Computed values

| Crystal | Case | Functional | Remark | Minimum segregation energy over all sites, relative to the most stable bulk Cu site (negative if bound) [eV] |
|---|---|---|---|---|
| Ru solute at the fcc Cu Σ5 (001) twist boundary | 1.56 solute atoms per nm² | DFT-PBEsol | the same calculation in r2SCAN missed its lab check | -0.05 |